Calculated properties

a Ru adatom on Ir(100) was studied in RPBE (remark: the same calculation in r2SCAN+rVV10 missed its lab check on barriers), where its E_d (hopping, easiest direction) equals 1.039 eV and its exchange diffusion barrier with a surface atom equals 0.740 eV.

Within PBEsol ΔSCF on r2SCAN+rVV10 geometries, an O atom (bonded to C, and to 2 Rh of the surface) of intact adsorbed acetone on pristine Rh(111) (coverage 1.01 per nm²) (remark: not checked against measurements) is found to have a core-level O 1s binding-energy shift (relative to O bonded to C in gaseous acetone, after adding the adsorbate-free surface's work function) of -1.90 eV.

Within harmonic transition-state theory on r2SCAN+rVV10//rev-vdW-DF2, the surface reaction CO(ads) → C(ads) + O(ads) on Ru(10-15) with 14.8 preadsorbed O atoms per nm² (1.35 nm² cell) (remark: the same calculation in rev-vdW-DF2 missed its lab check on clean surfaces' barriers; the barrier may be too high, as the path starts above the reactants' lowest state; the surface itself rearranges; the layer rearranges into a higher form than its reference, and a lower one may exist; the search may have missed a lower arrangement of the layer) is found to have a base-10 logarithm of the forward reaction rate constant in s⁻¹ at 200 °C of -24.5, a base-10 logarithm of the forward reaction rate constant in s⁻¹ at 300 °C of -18.2, a base-10 logarithm of the forward reaction rate constant in s⁻¹ at 400 °C of -13.7 and a log10 γ (reaction probability per gas-phase collision with the surface, no blocking by the layer, 300 °C) of -21.8.

Within transition-state theory on r2SCAN+rVV10, the reaction AcOH → OAc* + H* (by O-H scission; AcOH = acetic acid) on bare Co(0001) (0.84 nm² cell, gas at 10 Pa) (remark: this method missed its lab check on sticking probabilities; assumes that the H is carried off) is found to have a log10 of the net rate per site in s⁻¹ at 150 °C, ignoring competing reactions of 4.5, a log10 of the net rate per site in s⁻¹ at 250 °C, ignoring competing reactions of 4.5, a log10 of the net rate per site in s⁻¹ at 350 °C, ignoring competing reactions of 4.4 and a log10 of the net rate per site in s⁻¹ at 450 °C, ignoring competing reactions of 4.4.

Within scalar-relativistic ωB97M-V, an isolated neutral Ga–Ru atom pair (lowest electronic state found, relative to the separate atoms) (remark: not checked against measurements) is found to have an interatomic potential at 0.3 Å of 8594.4 eV, an interatomic potential at 0.35 Å of 5767.5 eV, an interatomic potential at 0.4 Å of 3994.2 eV, an interatomic potential at 0.45 Å of 2875.6 eV, an interatomic potential at 0.5 Å of 2098.9 eV and an interatomic potential at 0.6 Å of 1095.4 eV.

B2 Li2 Rh3 (space group #55) (r2SCAN structure, axes c < a < b) was studied in LAK + Boltzmann transport with a constant mean free path (remark: the same calculation in r2SCAN missed its lab check; the mean Hall coefficient's sign depends on the scattering that is assumed), where its effective carrier density derived from the magnitude of the averaged Hall coefficient at 295 K equals 6.99 ×10²² cm⁻³ and its Hall mobility at 295 K normalized to a 1 nm mean free path equals 0.398 cm²/(V s).

the product complex of the gas-phase oxygen transfer Ir(EtCp) + N2O → IrO(EtCp) + N2 (triplet) was studied in r2SCAN-D4//ωB97X-D3(BJ) (remark: not checked against measurements; strong spin-orbit coupling is left out), where its H_rel (298 K, separated reactants as zero) equals -369.3 kJ/mol.

the aqueous cleavage of the Si-C bond of Si(OH)3-C2H5 (a cluster model of a low-k film, as made or after a plasma) by HF (3 further explicit waters, etchant at 1 mol/L, associative path) was studied in ωB97M-V/SMD//B3LYP-D4 (remark: this method missed its lab check), where its reactant-complex free energy at 25 °C, referenced to the free reactants equals 21.6 kJ/mol, its G_rel of the Si–F bond-forming, H-transfer transition state TS1 (25 °C, zero at separated reactants) equals 75.0 kJ/mol, its free energy ΔG of the reaction intermediate referenced to infinitely separated reactants (adduct, 25 °C) equals 64.9 kJ/mol, its G_rel(TS2) at 25 °C (Si–C bond rupture and H transfer, separated reactants = 0) equals 161.6 kJ/mol and its Gibbs energy ΔG of the post-reactive complex relative to the reactants at infinite separation (25 °C) equals -100.4 kJ/mol.

Within r2SCAN ΔSCF, a random atom in a-InZnO (In:Zn = 1:5) (defect-free) (remark: not checked against measurements; a learned potential made the glass) is found to have an In 3d ⟨ΔE_b⟩ over 4 sites (zero at the mean In binding energy of the film without defects) of -0.29 eV, a XPS binding-energy shift of In 3d from the indium average in the defect-free film (lowest value among 4 sites) of -0.56 eV, an In 3d chemical shift with respect to the average In 3d binding energy in the defect-free film, highest of 4 sites of -0.14 eV, a 1σ of the In 3d CLS (N = 4 sites) of 0.19 eV, an O 1s ⟨ΔE_b⟩ over 16 sites (zero at the mean O binding energy of the film without defects) of 0.02 eV and a XPS binding-energy shift of O 1s from the oxygen average in the defect-free film (lowest value among 16 sites) of -0.52 eV.

gaseous ZnH(NMe2) (name: (dimethylamido)hydridozinc) was studied in ωB97M-V without VV10//ωB97X-D3(BJ) (remark: not checked against measurements), where its average static electronic dipole polarizability equals 9.32 Å³.

Within ωB97M-V//r2SCAN+rVV10, the reaction O-H* + Ru(chd)(CO)3 → O-Ru(CO)3(chd·H)* (Ru(chd)(CO)3 = tricarbonyl(1,3-cyclohexadiene)ruthenium) on amorphous SiO2 film surface with an areal OH density of 4.1/nm² (1.45 nm² cell) (remark: not checked against measurements; one patch of a glass that a learned potential made; the slab has a lower form) is found to have a ΔE, separated reactants → adsorbed products of -0.72 eV.

Within transition-state theory on HSE06-D3(BJ)//r2SCAN+rVV10, the etch step (*Si)GeCl3 + Cl(g) → *Si• + GeCl4(g) (Cl• breaking the last Ge-Si back bond, from the Ge side; once the site has reacted with 2 Cl2; Ge in place of the reacting Si atom) on (2×1)-reconstructed Si(100) carrying one Cl on every dimer atom (1.18 nm² cell) (remark: this method missed its lab check on barriers; a lower path may exist; includes the strain of a crowded layer; semilocal DFT tends to lower or remove radicals' barriers) is found to have a log10 k (k in s⁻¹) at 25 °C, starting from the adsorbed state of 2.7, a log10 k (k in s⁻¹) at 250 °C, starting from the adsorbed state of 6.8 and a log10 k (k in s⁻¹) at 600 °C, starting from the adsorbed state of 9.0.

Within r²SCAN, a Ga atom (neighbours O at 1.81, 1.84, 1.87 and 1.89 Å; nearest metal Zn at 2.84 Å; 4.74 Å from the defect) at an O vacancy (charge +1; the missing O was bonded to 1 Ga and 2 Zn; nearest metals Zn at 1.5 Å, Zn at 1.8 Å, Ga at 2.9 Å, Zn at 3.0 Å and Zn at 3.5 Å) in a-GaZnO (Ga:Zn = 1:5) (remark: not checked against measurements; a learned potential made the glass; it may ionize in a larger cell; this method's Ga and In couplings were 30 to 70% too small in two measured radicals; the isotropic part lacks core polarization; this form is never the stable one in HSE06) is found to have a Ga-69 isotropic HFCC of 74.4 MHz, a ⁶⁹Ga principal hyperfine coupling (smallest in magnitude) of 72.1 MHz, an intermediate-magnitude principal value of the ⁶⁹Ga hyperfine tensor of 72.2 MHz and a principal value of A(⁶⁹Ga) with the largest magnitude of 78.8 MHz.

Within transition-state theory on ωB97M-V//r2SCAN+rVV10, the reaction N-H* + Sn(NMe2)4 → N-Sn(NMe2)3* + HNMe2 (first ligand exchange) on AlN(10-10) with Al-NH2 and N-H surface groups, one on each top Al and N atom (0.93 nm² cell) (remark: r2SCAN+rVV10 missed its lab check on barriers; a higher saddle may lie on the way; a lower path may exist; crowded by its periodic images) is found to have a log10 k (s⁻¹) for barrier crossing from the adsorbed state, 100 °C of 0.4, a log10 k (s⁻¹) for barrier crossing from the adsorbed state, 200 °C of 3.0, a log10 k (s⁻¹) for barrier crossing from the adsorbed state, 300 °C of 4.7 and a log10 k (s⁻¹) for barrier crossing from the adsorbed state, 400 °C of 5.9.

Within ωB97M-V/SMD//B3LYP-D4 with 12 explicit outer waters and a learned potential's vibrations, the aqueous conversion of [Si(C2H2O3)(OH)2(H2O)] (trigonal bipyramidal, singlet, ligand bound by 1 alcohol O and 1 carboxyl O) to [Si(C2H3O3)(OH)3] (tetrahedral, singlet, ligand bound by 1 alcohol O, protonated at carboxyl O) (balanced by liquid water; ligand, in any protonation state: glycolate) (remark: not checked against measurements; unsure by about 10 kJ/mol) is found to have a change in standard Gibbs free energy at 25 °C of 7.0 kJ/mol.

Within ωB97M-V//ωB97X-D3(BJ), the gas-phase dissociative ionization e⁻ + Pd(hfac) → Pd⁺ + hfac + 2 e⁻ (hfac: hexafluoroacetylacetonato) (remark: not checked against measurements) is found to have a thermochemical threshold at 0 K of 11.07 eV.

gaseous CH3C(CH2)CCH (10 Pa in 100 Pa of N2) was studied in unimolecular rate theory on r2SCAN-D4//PBE0-D3(BJ) (remark: the same calculation in ωB97M-V missed its lab check on main-group rates; faster routes may be missing), where its log10 of the upper limit to the total single-step unimolecular decomposition rate in s⁻¹ at 100 °C equals -27.1, its log10 of the upper limit to the total single-step unimolecular decomposition rate in s⁻¹ at 200 °C equals -17.3, its log10 of the upper limit to the total single-step unimolecular decomposition rate in s⁻¹ at 300 °C equals -11.0, its log10 of the upper limit to the total single-step unimolecular decomposition rate in s⁻¹ at 400 °C equals -6.6 and its temperature at which the upper bound on the total single-step unimolecular decomposition rate constant reaches 0.01 s⁻¹ equals 555 °C.

AlI on Al/Ni-terminated NiAl(110) with 10.7 preadsorbed O atoms/nm² (0.94 nm² cell) was studied in rev-vdW-DF2 (remark: the surface itself rearranges), where its net Bader charge of the adsorbate equals 1.72 e, its ΔWF on adsorption equals 0.03 eV and its highest adsorbate normal-mode frequency (harmonic approximation) equals 435 cm-1.

The reaction Ga(HCOO)3* → Ga vacancy + Ga(HCOO)3(g) at a top Ga atom (originally bonded to 3 F and 2 O) on fluorinated β-Ga2O3 (010) surface with an F coverage of 11.6 nm⁻² (1.37 nm² cell) was studied in RPBE//r2SCAN+rVV10 (remark: not checked against measurements; a state may be metastable; the surface is metastable, as it has a lower form), where its desorption energy of the volatile etch product equals 1.91 eV.

Al-site Mn at the (110) generalized stacking fault, at the energy maximum along the [001] slip path, in Al1 Ru1 (space group #221) was studied in PBEsol on r2SCAN geometries (remark: not checked against measurements; the reference site may not be converged; the straight path's top, though a path that relaxes sideways is lower), where its segregation energy at the site closest to the fault plane (negative = bound) equals 0.695 eV and its ΔE_seg (most favorable site near the fault, negative = segregation favored) equals -0.007 eV.

A substrate-free layer, 1.7 nm thick, parallel to the (001) plane of Si2 Ti1 (space group #70) (with a the shortest axis and c the longest, 8 atomic layers) was studied in PBEsol on rescaled r2SCAN geometries (remark: this method missed its lab check on elements' work functions), where its work function Φ equals 3.65 eV.

Within r2SCAN-D4//ωB97X-D3(BJ), gaseous SnMe2(NH2)2 (name: diamidodimethyltin) (remark: not checked against measurements) is found to have an ionisation energy (vertical) of 8.19 eV and an adiabatic IE of 7.68 eV.

Within r2SCAN+rVV10, a 5-layer stack of MoS2 in AbA BcB CbC BcB AbA stacking (sites lettered from the bottom, anions in capitals) (remark: not checked against measurements) is found to have a layer-layer binding energy per vdW interface of 22.24 meV/Å², a Δφ (electrostatic potential in vacuum, above minus below) of 0.0 mV and a vertical 2D polarization (up is positive) of 0.000 pC/m.

Within r²SCAN, GaAs (F-43m) with Cd replacing 1.56% of the Ga atoms (3.4×10²⁰ cm⁻³) (periodic array of neutral dopants, at the undoped r2SCAN lattice) (remark: not checked against measurements) is found to have a theoretical band gap change due to dopant-induced lattice strain alone of -0.025 eV.

the step TaCl5* + Al* → TaCl4* + AlCl* on Al3Ta(110) with Al termination was studied in RPBE//rev-vdW-DF2 (remark: this method puts whole depositions too far uphill; the program warned about an electronic state), where its energy change of the surface reaction, each species adsorbed on its own equals -0.69 eV.

Within r2SCAN on r2SCAN+rVV10 geometries, the reaction Si-O + H2O → Si-OH + H-O of one molecule with one Si-O bond in amorphous Na2Si2O5 (at one 1.56 Å bond picked as typical, with the attacked Si bonded to 4 O, and the leaving O to 1 Si and 3 Na at angles of 112°, 113° and 144° to the bond) (remark: not checked against measurements; a learned potential made the glass; other bonds change too; the search is unsure in glasses with a metal; includes a lasting rearrangement of the glass) is found to have an insertion energy of the intact molecule from the gas phase to a site beside the bond in the empty glass of -0.30 eV.

Within rev-vdW-DF2, the reaction Al(Me-amd)(C2H5)2* → Al(Me-amd)(C2H5)* + C2H5* on Al-terminated θ-CuAl2(001) (Me-amd: N,N'-dimethylacetamidinate) (remark: the saddle has no imaginary mode on a rigid slab) is found to have an Al–C distance in the transition state, breaking bond of 2.19 Å, a Bader charge on the adsorbate in the transition state (net) of -1.73 e and a ΔZPE‡ (forward) of 0.02 eV.

Within ωB97M-V//ωB97X-D3(BJ), gaseous Hf(CF3)(OMe)3 (name: trimethoxo(trifluoromethyl)hafnium) (remark: not checked against measurements) is found to have an ionisation energy (vertical) of 10.22 eV and an AIE (cation rearranges) of 8.72 eV.

Within r²SCAN, Na_i migration in bixbyite In2O3 (path: the lowest for long-range travel, charge +1) (remark: a rival form or path lies close; not checked against measurements) is found to have a diffusion barrier at -1.5% volume change under isotropic (hydrostatic) strain of 1.321 eV, a diffusion barrier at +1.5% volume change under isotropic (hydrostatic) strain of 1.147 eV, a migration energy at -2% biaxial strain in the (001) plane for the most favorable orientation of 1.217 eV, a migration energy at +2% biaxial strain in the (001) plane for the most favorable orientation of 1.002 eV, an activation energy for migration in the most favorable orientation, uniaxially stressed along [110] to -1% strain of 1.184 eV and an activation energy for migration in the most favorable orientation, uniaxially stressed along [110] to +1% strain of 1.138 eV.

Within ωB97M-V//ωB97X-D3(BJ), the gas-phase dissociation InHF → InF + H (remark: not checked against measurements) is found to have a dissociation energy at 0 K of 0.72 eV.

The reaction HfCp(NMe2)3 → C11H22HfN3* + H* (by C-H scission; HfCp(NMe2)3 = (cyclopentadienyl)tris(dimethylamido)hafnium) at a full inhibitor layer of butylphosphonic acid (bound by BuPO3H2 → PC4H10O3* + ½ H2; 5.4 per nm²) on bare W(110) surface (1.48 nm² cell, gas at 10 Pa) was studied in transition-state theory on rev-vdW-DF2//r2SCAN+rVV10 (remark: not checked against measurements; a surface atom is drawn up, over an unknown barrier; from a constrained structure, not a true saddle; the final products' energy is unknown; with estimated vibrations), where its log10 of the net rate per site in s⁻¹ at 150 °C, ignoring competing reactions equals -121.2, its log10 of the net rate per site in s⁻¹ at 250 °C, ignoring competing reactions equals -99.4 and its log10 of the net rate per site in s⁻¹ at 350 °C, ignoring competing reactions equals -84.6.

The reaction O-H* + Mo(NMe2)4 → O-Mo(NMe2)3* + HNMe2 (Mo(NMe2)4 = tetrakis(dimethylamido)molybdenum) on amorphous Al2O3 film surface with an areal OH density of 7.2/nm² (1.11 nm² cell) was studied in r2SCAN+rVV10 (remark: this method missed its lab check on barriers; a lower path may exist; a lower, reacted state exists; a structure isn't fully relaxed; one patch of a glass that a learned potential made; the slab has a lower form), where its reaction barrier from the adsorbed state equals 0.35 eV.